At the HISS level, V_O with NH added, near the amorphous HfO2/amorphous In2O3 interface (0.6 Å into the a-In2O3 from interface 1) (remark: one site in one model; a metastable level in HSE06; the passivant doesn't stay bonded at the defect; includes a wider rearrangement of the stack; the same calculation in HSE06 missed its lab check) shows a (+3/+2) charge transition level above the VBM of amorphous In2O3 of 1.67 eV.